Computed values

C7H9Cl3GaN (P-1, #2); r²SCAN+rVV10 shifted to the HSE06 gap; lowest photon energy with direct absorption coefficient α_dir ≥ 1 μm⁻¹ 4.78 eV; calculated onset energy in excess of the band gap E_g 0.00 eV; lowest photon energy with direct absorption coefficient α_dir ≥ 10 μm⁻¹ 4.81 eV; optical absorption coefficient for vertical transitions at a wavelength of 589 nm 0.00 per μm; theoretical maximum power conversion efficiency of a 0.5 μm thick solar cell from direct absorption 0.0 %
Ba4SbAsO (Cmcm, #63); r²SCAN+rVV10; calculated E_g 0.92 eV
actinium copper uranium sulfide Ac2CuUS6 (C2/m, #12); r2SCAN; conduction-band density-of-states effective mass 6.7 m0; conduction-band effective DOS at 300 K 4.3e+20 per cm³; energy offset of the next same-spin conduction band 0.01 eV; effective mass (holes) 3.8 m0; hole DOS mass m_dh 4.1 m0; effective density of states at the valence band edge at 300 K 2.1e+20 per cm³
gadolinium nickel antimonide GdNiSb (F-43m, #216); r2SCAN; occupation n_5s per Sb atom 1.5; Sb 5s-band center vs. VBM (occupied states) -9.73 eV; occupation n_5p per Sb atom 3.7; Sb 5p-band center vs. VBM (occupied states) -3.05 eV
calcium platinum antimonide Ca8Pt2Sb (C2/m, #12); r2SCAN; single-crystal elastic constant C11 61.5 GPa; single-crystal elastic constant C12 24.1 GPa; single-crystal elastic constant C13 22.0 GPa; single-crystal elastic constant C22 70.6 GPa; single-crystal elastic constant C23 19.4 GPa; single-crystal elastic constant C33 49.9 GPa
Sc-Ti-Ir compound ScTi5Ir6 (Immm, #71); r2SCAN; N(E_F) including spin-orbit coupling 0.83 per eV per atom; cohesive energy E_c including the spin-orbit interaction 6.41 eV atom⁻¹
tantalum niobium antimonide Ta5Nb6Sb (Immm, #71); r2SCAN; 450 nm reflectance 47 %; 550 nm reflectance 51 %; 633 nm reflectance 58 %; 650 nm reflectance 61 %
Fr2NaGdCl6 (Fm-3m); HSE06; calculated smallest valence-to-conduction band separation at the same k-point 6.33 eV; calculated energy gap including spin-orbit interaction 6.16 eV
Mg-Rh-Ir compound Mg5Rh2Ir (I4/mmm, #139); r2SCAN; formation energy from the elements -0.36 eV atom⁻¹
lanthanum rhodium indium germanide La3RhIn3Ge2 (P-62m, #189); r2SCAN; ε_2^inter(3 eV) 20; ε_2^inter(5 eV) 6.8
TaBaAsO6 (P312, #149); r2SCAN; average Ba Bader charge 1.71 e; average Ta Bader charge 3.00 e; average As Bader charge 2.86 e; average O Bader charge -1.26 e
Mg-Ti compound MgTi (P4/nmm, #129); r2SCAN; single-crystal elastic constant C11 173 GPa; single-crystal elastic constant C12 -3.9 GPa; single-crystal elastic constant C13 34.0 GPa; single-crystal elastic constant C33 131 GPa; single-crystal elastic constant C44 60.1 GPa; single-crystal elastic constant C66 -0.4 GPa